First-principles data

According to r2SCAN+rVV10//rev-vdW-DF2, EtCpH/Rh(111) (EtCpH: 1-ethylcyclopentadiene) (remark: the same calculation in rev-vdW-DF2 missed its lab check; the slab's lower magnetic state isn't used) has an adsorption energy ΔE_ads (exothermic negative) of -2.85 eV and a ΔE_form (ref. CH4(g) and H2(g)) of 5.17 eV.

At the optB88-vdW//rev-vdW-DF2 level, Co(CH2CHCH2)(CO)3/CoSi(100) with mixed Co/Si termination (remark: the same calculation in rev-vdW-DF2 missed its lab check; some starts fell apart, so it may be short-lived) shows an adsorption energy ΔE_ads (exothermic negative) of -1.94 eV and a formation energy relative to Co(s), CH4(g), H2O(g) and H2(g) of 6.79 eV.

At the RPBE-D3//r2SCAN+rVV10 level, Ti(NMe2)4 adsorbed on hydroxylated hexagonal La2O3(0001), with 10.0 OH per nm² (associative (non-dissociative) adsorption at 0.83 nm⁻²) (remark: not checked against measurements; one of several forms of this termination; the surface is metastable, as it has a lower form) shows an adsorbate binding energy Eb (more negative = stronger binding) of -1.28 eV.

At the r2SCAN+rVV10//rev-vdW-DF2 level, BH2F adsorbed on Mo(110) precovered with 23.2 B per nm² (1.12 nm² cell) (remark: the same calculation in rev-vdW-DF2 missed its lab check on clean surfaces; a bond is so stretched that an adsorbate may be little more than its pieces) shows an adsorption energy ΔE_ads (exothermic negative) of -1.45 eV and a ΔE_ads relative to the clean surface (positive = weaker adsorption) of 0.85 eV.

At the r2SCAN+rVV10 level, aniline adsorbed on fluorinated β-Ga2O3(010), with 2.9 terminal F and 8.7 bridging F per nm² (associative (non-dissociative) adsorption at 0.73 nm⁻²) (remark: not checked against measurements; the surface is metastable, as it has a lower form; a bond of the surface opens) shows an adsorbate binding energy Eb (more negative = stronger binding) of -2.27 eV.

At the vdW-DF2 level, NH2 adsorbed on W(110)-(2×1)-O with 0.5 ML O in threefold hollows (associative (non-dissociative) adsorption at 0.88 nm⁻²) (remark: not checked against measurements) shows an adsorbate binding energy Eb (more negative = stronger binding) of -3.12 eV.

At the HSE06-D3//r2SCAN+rVV10 level, HfCp2Me2 adsorbed on Si(100)-(2×1), with one H on each dimer atom (coverage 0.85 per nm², intact) (remark: not checked against measurements) shows an adsorbate binding energy Eb (more negative = stronger binding) of -0.68 eV.

At the rev-vdW-DF2//r2SCAN+rVV10 level, TaCl5 on Si-CH3-terminated α-cristobalite SiO2(101) (4.9 Si-CH3 per nm²) (associative (non-dissociative) adsorption at 0.61 nm⁻²) (remark: not checked against measurements) shows an adsorbate binding energy Eb (more negative = stronger binding) of -0.29 eV.